Calculated properties

[r2SCAN] SrLa2Ag (P4mm), neutral lanthanum-site vacancy (next to 4 Ag, 8 La and 1 Sr), 32-atom simulation cell: mean outward relaxation of the nearest neighbours around the defect = -0.111 angstrom, largest atomic shift in the host crystal = 2.669 angstrom
[HSE06+D3] BiSb5SeTe8 (Cm), sheet, 2 monolayers (remark: doubtful): electron affinity = 4.2 eV
[PET-OMat-S (machine-learned potential)] Sr3Ir2Ga4 (C2/m) (remark: without LO-TO splitting): top zone-centre optical mode = 226 cm-1
[r²SCAN+SOC] monoclinic RhBi2, (010) slab, d_slab = 13.6 Å: theoretical energy band gap = 0.0 eV [observed: bulk RhBi2 (phase not stated): band gap = 0 eV (a metal, no gap)]
[vdW-DF2] Cd3Hg2STe4 (P1), (010) surface, 4.5 Å film: VBM depth below vacuum = 5.6 eV
[vdW-DF3-opt1] La3Sb (Pm-3m), (311) slab, d_slab = 8.9 Å: mean density of states in a window of roughly ±0.2 eV centred on E_F = 1.361 states/eV per atom
[r2SCAN] RbO3 (P21/c), (001) surface, 11.2 Å film (remark: doubtful: it includes the strain energy of another functional's geometry): surface formation energy = 0.1 J/m²
[EAM (force field)] Pd5Ni4 (Immm): Voigt–Reuss–Hill shear modulus = 47.65 GPa, VRH-averaged elastic modulus E = 130.0 GPa, VRH Poisson's ratio = 0.364
[MACE-MPA-0 (machine-learned potential)] Zr3CoNiSi3 (Amm2), iron substitutional on nickel, 1 of 6 replaced: substitutional energy = 0.4 eV
[HSE06] Li6NCl3 (P-3m1): theoretical direct band gap = 3.341 eV
[PET-OMat-S+D3(BJ) (machine-learned potential)] Sn3GeSSe7 (P3m1), arsenic substitutional on selenium (site 6 of 7), 1 of 21 replaced (remark: doubtful: it relaxed to a cell whose proportions differ from the given one's by over 8%): substitutional energy = 1.4 eV
[r2SCAN] GeSiO4 (Pmmm), sulfur substitutional on oxygen (next to 3 Ge), 1 of 32 replaced: substitutional energy = 7.0 eV
[optPBE-vdW] Sr2PdZn5 (P21/m): mean density of states in a window of roughly ±0.4 eV centred on E_F = 0.477 states/eV per atom
[optB88-vdW] HgAsP (R3m): mean density of states in a window of roughly ±0.2 eV centred on E_F = 0.036 states/eV per atom
[MACE-MPA-0 (machine-learned potential)] CeAu4Zn2 (I4/mmm): average volume per atom = 19 Å^3/atom
[r²SCAN+SOC] Hf2MoGa5 (I4/mmm), neutral gallium-site vacancy (next to 8 Ga and 4 Hf), 32-atom simulation cell, with respect to the elemental phases (remark: doubtful: it includes the strain energy of another functional's geometry): ΔE_f = 0.2 eV
[HSE06] SrMg2In6 (Immm): theoretical energy band gap = 0.0 eV
[PBEsol] NiGe2 (Fm-3m), (311) slab, d_slab = 8.5 Å: work function Φ = 4.8 eV
[rVV10] PdGeSe4 (P2/m): mean layer spacing = 5.751 angstrom
[MACE-MPA-0 (machine-learned potential)] Ni3Ag3Sn2 (R-3m) (remark: without LO-TO splitting): top zone-centre optical mode = 211 cm-1
[BEEF-vdW] Ba4BiSe2 (I41/amd), neutral bismuth-site vacancy, 28-atom simulation cell (remark: doubtful: the average over energy may be far from the value at the Fermi level itself, and can even change the other way): mean density of states in a window of roughly ±0.4 eV centred on E_F = 0.822 states/eV per atom
[HSE06] CsRbTc2F12 (R-3m): theoretical energy band gap = 1.2 eV
[r²SCAN+SOC] Ta4WC2N3 (Cm): mean density of states in a window of roughly ±0.4 eV centred on E_F = 0.320 states/eV per atom
[r²SCAN+rVV10] Mn3Ni2 (P4/mmm), (110) slab, d_slab = 7.8 Å: mean density of states in a window of roughly ±0.2 eV centred on E_F = 0.607 states/eV per atom, maximum atom-resolved spin moment = 4.311 μB